Computed values

SCAN gives ZrPtCu₂ (space group P4/mmm, #123) (remark: doubtful) a mean Fermi velocity of 3.034 10⁵ m/s.
LDA predicts that PtAu₃ (space group C2/m, #12) ((001) biaxial strain, ε = +2.4%) has a mean Fermi velocity of 7.714 10⁵ m/s.
BEEF-vdW predicts that Sn₂AsTe (space group R3̄m, #166) (remark: doubtful) has a mean Fermi velocity of 6.270 10⁵ m/s.
LDA gives CaMgCu (space group I4mm, #107) a mean Fermi velocity of 5.304 10⁵ m/s.
LAK gives MoNb (space group Fd3̄m, #227) (same cell size and shape as TaNb) (remark: doubtful) a mean Fermi velocity of 5.614 10⁵ m/s.
r2SCAN predicts that LaCuAs₂ (space group R3̄m, #166) (remark: doubtful) has a mean Fermi velocity of 5.258 10⁵ m/s.
PBEsol predicts that Nb₂CrZn (space group P4/mmm, #123) (remark: doubtful) has a mean Fermi velocity of 3.429 10⁵ m/s.
PBEsol gives SrGa₂Bi (space group P4/mmm, #123) (same cell size and shape as SrSn₂Bi) (remark: doubtful) a mean Fermi velocity of 5.910 10⁵ m/s.
WC predicts that SrPtZn (space group P6̄m2, #187) (remark: doubtful) has a mean Fermi velocity of 6.360 10⁵ m/s.
MS2 predicts that NiSn₂ (space group R3̄m, #166) (same cell size and shape as AuSn₂) (remark: doubtful) has a mean Fermi velocity of 7.355 10⁵ m/s.
LDA predicts that W₂RuPt (space group P4/mmm, #123) has a mean Fermi velocity of 6.445 10⁵ m/s.
LAK predicts that L12 Ni₃Pd (remark: doubtful) has a mean Fermi velocity of 2.557 10⁵ m/s.
LDA predicts that PdSnBi₂ (space group Cmmm, #65) (same cell size and shape as PdSnSb₂) (remark: doubtful) has a mean Fermi velocity of 8.950 10⁵ m/s.
LDA predicts that Ag₂In (space group C2/m, #12) (same cell size and shape as Mg₂In) (remark: doubtful) has a mean Fermi velocity of 11.12 10⁵ m/s.
AM05 predicts that RhPtZnCd (space group Pmmm, #47) (remark: doubtful) has a mean Fermi velocity of 6.313 10⁵ m/s.
rSCAN predicts that Ti3Sn (space group Pm-3m) (remark: doubtful) has a mean Fermi velocity of 1.890 10⁵ m/s.
optB88-vdW predicts that Y₂PdAg (space group P4/mmm, #123) (remark: doubtful) has a mean Fermi velocity of 4.591 10⁵ m/s.
r2SCAN predicts that Ba2IrCu (space group R3m) (-1.5% biaxial strain in the (0001) plane) (remark: doubtful) has a mean Fermi velocity of 2.731 10⁵ m/s.
HSE06 predicts that LaScCu₂ (space group Fm3̄m, #225) (remark: doubtful) has a mean Fermi velocity of 4.438 10⁵ m/s.
PBEsol predicts that Ge₃C (space group R3m, #160) (-0.75% axial strain in the [112̄0] direction) has a mean Fermi velocity of 4.268 10⁵ m/s, a Drude plasma energy (mean over directions) of 2.592 eV, a resistivity times mean free path, ρλ (mean over directions) of 40.47 10⁻¹⁶ Ω m², an energy relative to the unstrained cell of 0.331 meV/atom and a uniaxial stress, positive in tension of -0.824 GPa.
r2SCAN predicts that AgInSe₂ (AISe) (space group P3m1, #156) (remark: doubtful) has a mean Fermi velocity of 2.798 10⁵ m/s.
OFR2 gives Ni₂AuAl (space group P4/mmm, #123) a mean Fermi velocity of 2.442 10⁵ m/s.
r²SCAN+SOC predicts that RuLiZn₂ (space group Fm3̄m, #225) (remark: doubtful) has a mean Fermi velocity of 5.095 10⁵ m/s.
LDA (VWN) gives α-Ta2C (space group P-3m1) (remark: doubtful) a mean Fermi velocity of 3.964 10⁵ m/s.
rVV10 gives Sr₂MgCu (space group P4mm, #99) (same cell size and shape as Sr₂MgAg) (remark: doubtful) a mean Fermi velocity of 4.607 10⁵ m/s.
PBEsol gives SrPdCu₂ (space group R3̄m, #166) (same cell size and shape as SrAgCu₂) a mean Fermi velocity of 6.602 10⁵ m/s, a Drude plasma energy (mean over directions) of 5.490 eV, a Drude plasma energy (in the basal plane) of 6.189 eV, a Drude plasma energy (along c) of 3.715 eV, a resistivity times mean free path, ρλ (mean over directions) of 12.74 10⁻¹⁶ Ω m² and a resistivity times mean free path, ρλ (in the basal plane) of 10.10 10⁻¹⁶ Ω m².
r2SCAN predicts that TaNi2Ag (space group P4/mmm) (on the lattice of VNi2Ag) (remark: doubtful) has a mean Fermi velocity of 4.328 10⁵ m/s.
rev-vdW-DF2 gives ZrMo (space group P4/nmm) (remark: doubtful) a mean Fermi velocity of 3.823 10⁵ m/s.
r²SCAN+SOC predicts that W₃Mo (space group Fm3̄m, #225) has a mean Fermi velocity of 5.894 10⁵ m/s.
rSCAN predicts that Ba2ZnAu (space group P3m1) (remark: doubtful) has a mean Fermi velocity of 2.434 10⁵ m/s.
HSE06 gives BaSrPtZn (space group R3m, #160) (remark: doubtful) a mean Fermi velocity of 4.016 10⁵ m/s.
vdW-DF-cx gives HfGe (space group Cmcm, #63) (remark: doubtful) a mean Fermi velocity of 4.553 10⁵ m/s.